Within scalar-relativistic LDA, an isolated pair of neutral Sr and Bi atoms (lowest electronic state found, relative to the separate atoms) (remark: not checked against measurements; lacks spin-orbit coupling, which matters here) is found to have an interatomic potential at 1.8 Å of 13.66 eV, an interatomic potential at 2 Å of 5.863 eV, an interatomic potential at 2.2 Å of 1.915 eV, an interatomic potential at 2.4 Å of 0.034 eV, an interatomic potential at 2.6 Å of -1.035 eV and an interatomic potential at 2.8 Å of -1.534 eV.
an isolated pair of neutral He and Zr atoms (lowest electronic state found, relative to the separate atoms) was studied in scalar-relativistic PBE0 (remark: not checked against measurements), where its interatomic potential at 2.2 Å equals 0.086 eV and its interatomic potential at 2.4 Å equals 0.061 eV.
Within scalar-relativistic LDA, the silicon–iron neutral-atom pair in isolation (most stable electronic state found, E = 0 for the dissociated atoms) (remark: not checked against measurements) is found to have an interatomic potential at 0.2 Å of 6987.2 eV, an interatomic potential at 0.25 Å of 4464.5 eV, an interatomic potential at 0.3 Å of 2925.6 eV, an interatomic potential at 0.35 Å of 1972.5 eV, an interatomic potential at 0.4 Å of 1377.0 eV and an interatomic potential at 0.45 Å of 990.4 eV.
the germanium–tungsten neutral-atom pair in isolation (most stable electronic state found, E = 0 for the dissociated atoms) was studied in scalar-relativistic MP2 (remark: not checked against measurements; lacks spin-orbit coupling, which matters here; less sure, as one determinant describes the pair poorly), where its interatomic potential at 1.3 Å equals 44.57 eV.
Within scalar-relativistic Hartree-Fock, the beryllium–strontium neutral-atom pair in isolation (most stable electronic state found, E = 0 for the dissociated atoms) (remark: not checked against measurements) is found to have an interatomic potential at 1.4 Å of 11.25 eV, an interatomic potential at 1.5 Å of 8.508 eV, an interatomic potential at 1.6 Å of 6.613 eV, an interatomic potential at 1.8 Å of 4.227 eV, an interatomic potential at 2 Å of 2.821 eV and an interatomic potential at 2.2 Å of 1.989 eV.
Within scalar-relativistic MP2, the vanadium–silver neutral-atom pair in isolation (most stable electronic state found, E = 0 for the dissociated atoms) (remark: not checked against measurements) is found to have an interatomic potential at 0.7 Å of 560.0 eV, an interatomic potential at 0.8 Å of 325.8 eV, an interatomic potential at 0.9 Å of 198.1 eV, an interatomic potential at 1 Å of 124.0 eV, an interatomic potential at 1.1 Å of 78.73 eV and an interatomic potential at 1.2 Å of 50.34 eV.
Within scalar-relativistic r2SCAN, the gallium–zirconium neutral-atom pair in isolation (most stable electronic state found, E = 0 for the dissociated atoms) (remark: not checked against measurements) is found to have an interatomic potential at 0.7 Å of 590.2 eV, an interatomic potential at 0.8 Å of 348.2 eV and an interatomic potential at 0.9 Å of 217.0 eV.
Within scalar-relativistic ωB97M-V, the neon–arsenic neutral-atom pair in isolation (most stable electronic state found, E = 0 for the dissociated atoms) (remark: not checked against measurements) is found to have an interatomic potential at 0.15 Å of 10970.9 eV, an interatomic potential at 0.2 Å of 6330.9 eV, an interatomic potential at 0.25 Å of 4052.3 eV, an interatomic potential at 0.3 Å of 2663.4 eV, an interatomic potential at 0.35 Å of 1806.0 eV and an interatomic potential at 0.4 Å of 1263.6 eV.
Within scalar-relativistic ωB97M-V, the manganese–cesium neutral-atom pair in isolation (most stable electronic state found, E = 0 for the dissociated atoms) (remark: not checked against measurements) is found to have an interatomic potential at 1.3 Å of 48.21 eV, an interatomic potential at 1.4 Å of 32.38 eV, an interatomic potential at 1.5 Å of 22.03 eV, an interatomic potential at 1.6 Å of 15.21 eV, an interatomic potential at 1.8 Å of 7.760 eV and an interatomic potential at 2 Å of 4.266 eV.
the zirconium–silver neutral-atom pair in isolation (most stable electronic state found, E = 0 for the dissociated atoms) was studied in scalar-relativistic PBE0 (remark: not checked against measurements), where its interatomic potential at 2.2 Å equals -0.299 eV and its interatomic potential at 2.4 Å equals -1.195 eV.
Within scalar-relativistic PBE0, the magnesium–lutetium neutral-atom pair in isolation (most stable electronic state found, E = 0 for the dissociated atoms) (remark: not checked against measurements) is found to have an interatomic potential at 0.6 Å of 672.2 eV, an interatomic potential at 0.7 Å of 388.8 eV, an interatomic potential at 0.8 Å of 240.0 eV, an interatomic potential at 0.9 Å of 156.6 eV, an interatomic potential at 1 Å of 105.2 eV and an interatomic potential at 1.1 Å of 71.56 eV.
Within scalar-relativistic ωB97M-V, an isolated pair of neutral Zn and Ga atoms (lowest electronic state found, relative to the separate atoms) (remark: not checked against measurements) is found to have an interatomic potential at 0.6 Å of 809.4 eV, an interatomic potential at 0.7 Å of 470.2 eV, an interatomic potential at 0.8 Å of 282.4 eV, an interatomic potential at 0.9 Å of 172.1 eV, an interatomic potential at 1 Å of 102.6 eV and an interatomic potential at 1.1 Å of 63.00 eV.
the yttrium–tungsten neutral-atom pair in isolation (most stable electronic state found, E = 0 for the dissociated atoms) was studied in scalar-relativistic r2SCAN (remark: not checked against measurements), where its interatomic potential at 0.8 Å equals 594.0 eV, its interatomic potential at 0.9 Å equals 361.8 eV and its interatomic potential at 1 Å equals 222.6 eV.
Within scalar-relativistic Hartree-Fock, an isolated pair of neutral Sn and Te atoms (lowest electronic state found, relative to the separate atoms) (remark: not checked against measurements) is found to have an interatomic potential at 2.4 Å of -1.720 eV.
the bromine–antimony neutral-atom pair in isolation (most stable electronic state found, E = 0 for the dissociated atoms) was studied in scalar-relativistic LDA (remark: not checked against measurements), where its interatomic potential at 0.7 Å equals 883.7 eV, its interatomic potential at 0.8 Å equals 537.1 eV, its interatomic potential at 0.9 Å equals 329.5 eV, its interatomic potential at 1 Å equals 208.1 eV, its interatomic potential at 1.1 Å equals 135.4 eV and its interatomic potential at 1.2 Å equals 89.70 eV.
an isolated pair of neutral Mo and Os atoms (lowest electronic state found, relative to the separate atoms) was studied in scalar-relativistic Hartree-Fock (remark: not checked against measurements; lacks spin-orbit coupling, which matters here), where its interatomic potential at 1.8 Å equals 5.585 eV and its interatomic potential at 2 Å equals 2.762 eV.
Within scalar-relativistic ωB97M-V, an isolated pair of neutral C and P atoms (lowest electronic state found, relative to the separate atoms) (remark: not checked against measurements) is found to have an interatomic potential at 1.3 Å of -2.738 eV and an interatomic potential at 1.4 Å of -4.602 eV.
the aluminum–chlorine neutral-atom pair in isolation (most stable electronic state found, E = 0 for the dissociated atoms) was studied in scalar-relativistic MP2 (remark: not checked against measurements), where its interatomic potential at 0.9 Å equals 90.92 eV, its interatomic potential at 1 Å equals 62.35 eV, its interatomic potential at 1.1 Å equals 41.54 eV, its interatomic potential at 1.2 Å equals 26.06 eV, its interatomic potential at 1.3 Å equals 15.01 eV and its interatomic potential at 1.4 Å equals 7.443 eV.
the cobalt–platinum neutral-atom pair in isolation (most stable electronic state found, E = 0 for the dissociated atoms) was studied in scalar-relativistic Hartree-Fock (remark: not checked against measurements; lacks spin-orbit coupling, which matters here), where its interatomic potential at 1.6 Å equals 11.25 eV, its interatomic potential at 1.8 Å equals 4.394 eV and its interatomic potential at 2 Å equals 1.281 eV.
the boron–oxygen neutral-atom pair in isolation (most stable electronic state found, E = 0 for the dissociated atoms) was studied in scalar-relativistic CCSD(T) (remark: not checked against measurements), where its interatomic potential at 0.25 Å equals 629.0 eV, its interatomic potential at 0.3 Å equals 422.5 eV, its interatomic potential at 0.35 Å equals 299.3 eV, its interatomic potential at 0.4 Å equals 221.8 eV, its interatomic potential at 0.45 Å equals 169.5 eV and its interatomic potential at 0.5 Å equals 127.7 eV.
Within scalar-relativistic ωB97M-V, the ruthenium–bismuth neutral-atom pair in isolation (most stable electronic state found, E = 0 for the dissociated atoms) (remark: not checked against measurements; lacks spin-orbit coupling, which matters here) is found to have an interatomic potential at 2 Å of 1.615 eV, an interatomic potential at 2.2 Å of -0.873 eV and an interatomic potential at 2.4 Å of -1.700 eV.
Within scalar-relativistic LDA, an isolated pair of neutral Li and Zn atoms (lowest electronic state found, relative to the separate atoms) (remark: not checked against measurements) is found to have an interatomic potential at 0.07 Å of 10995.7 eV, an interatomic potential at 0.1 Å of 6441.7 eV, an interatomic potential at 0.125 Å of 4497.6 eV, an interatomic potential at 0.15 Å of 3282.1 eV, an interatomic potential at 0.2 Å of 1882.5 eV and an interatomic potential at 0.25 Å of 1154.6 eV.
the boron–silicon neutral-atom pair in isolation (most stable electronic state found, E = 0 for the dissociated atoms) was studied in scalar-relativistic Hartree-Fock (remark: not checked against measurements), where its interatomic potential at 0.3 Å equals 800.3 eV, its interatomic potential at 0.35 Å equals 566.2 eV, its interatomic potential at 0.4 Å equals 406.8 eV, its interatomic potential at 0.45 Å equals 297.1 eV, its interatomic potential at 0.5 Å equals 220.8 eV and its interatomic potential at 0.6 Å equals 128.8 eV.
the iron–rubidium neutral-atom pair in isolation (most stable electronic state found, E = 0 for the dissociated atoms) was studied in scalar-relativistic MP2 (remark: not checked against measurements), where its interatomic potential at 0.8 Å equals 301.8 eV, its interatomic potential at 0.9 Å equals 177.8 eV, its interatomic potential at 1 Å equals 109.1 eV, its interatomic potential at 1.1 Å equals 67.72 eV, its interatomic potential at 1.2 Å equals 42.37 eV and its interatomic potential at 1.8 Å equals 3.086 eV.
an isolated pair of neutral Al and I atoms (lowest electronic state found, relative to the separate atoms) was studied in scalar-relativistic MP2 (remark: not checked against measurements), where its interatomic potential at 0.25 Å equals 7378.3 eV, its interatomic potential at 0.3 Å equals 4921.7 eV, its interatomic potential at 0.35 Å equals 3417.9 eV, its interatomic potential at 0.4 Å equals 2413.9 eV, its interatomic potential at 0.45 Å equals 1748.5 eV and its interatomic potential at 0.6 Å equals 772.8 eV.
an isolated pair of neutral B and Sb atoms (lowest electronic state found, relative to the separate atoms) was studied in scalar-relativistic r2SCAN (remark: not checked against measurements), where its interatomic potential at 1.5 Å equals 2.903 eV, its interatomic potential at 1.6 Å equals 0.622 eV, its interatomic potential at 1.8 Å equals -1.773 eV and its interatomic potential at 2 Å equals -2.600 eV.
Within scalar-relativistic r2SCAN, the zinc–cesium neutral-atom pair in isolation (most stable electronic state found, E = 0 for the dissociated atoms) (remark: not checked against measurements) is found to have an interatomic potential at 2.2 Å of 3.017 eV, an interatomic potential at 2.4 Å of 1.779 eV, an interatomic potential at 2.6 Å of 1.070 eV, an interatomic potential at 2.8 Å of 0.676 eV, an interatomic potential at 3 Å of 0.405 eV and an interatomic potential at 3.25 Å of 0.127 eV.
Within scalar-relativistic Hartree-Fock, the chlorine–mercury neutral-atom pair in isolation (most stable electronic state found, E = 0 for the dissociated atoms) (remark: not checked against measurements) is found to have an interatomic potential at 1.3 Å of 43.48 eV, an interatomic potential at 1.4 Å of 28.69 eV, an interatomic potential at 1.5 Å of 18.64 eV, an interatomic potential at 1.6 Å of 11.81 eV, an interatomic potential at 1.8 Å of 4.121 eV and an interatomic potential at 2 Å of 0.818 eV.
Within scalar-relativistic CCSD(T), the tin–rhenium neutral-atom pair in isolation (most stable electronic state found, E = 0 for the dissociated atoms) (remark: not checked against measurements; lacks spin-orbit coupling, which matters here) is found to have an interatomic potential at 1.1 Å of 189.4 eV, an interatomic potential at 1.2 Å of 124.3 eV, an interatomic potential at 1.3 Å of 82.08 eV, an interatomic potential at 1.4 Å of 54.53 eV, an interatomic potential at 1.5 Å of 36.02 eV and an interatomic potential at 1.6 Å of 23.62 eV.
the fluorine–cadmium neutral-atom pair in isolation (most stable electronic state found, E = 0 for the dissociated atoms) was studied in scalar-relativistic CCSD(T) (remark: not checked against measurements), where its interatomic potential at 0.5 Å equals 866.6 eV, its interatomic potential at 0.6 Å equals 480.4 eV, its interatomic potential at 0.7 Å equals 280.8 eV, its interatomic potential at 0.8 Å equals 170.8 eV, its interatomic potential at 0.9 Å equals 106.7 eV and its interatomic potential at 1 Å equals 67.48 eV.
the bromine–strontium neutral-atom pair in isolation (most stable electronic state found, E = 0 for the dissociated atoms) was studied in scalar-relativistic r2SCAN (remark: not checked against measurements), where its interatomic potential at 2.2 Å equals -2.146 eV and its interatomic potential at 2.4 Å equals -3.574 eV.
an isolated pair of neutral Al and Ar atoms (lowest electronic state found, relative to the separate atoms) was studied in scalar-relativistic MP2 (remark: not checked against measurements), where its interatomic potential at 1 Å equals 75.47 eV, its interatomic potential at 1.1 Å equals 52.21 eV, its interatomic potential at 1.2 Å equals 35.47 eV, its interatomic potential at 1.3 Å equals 23.94 eV, its interatomic potential at 1.4 Å equals 16.20 eV and its interatomic potential at 1.5 Å equals 11.06 eV.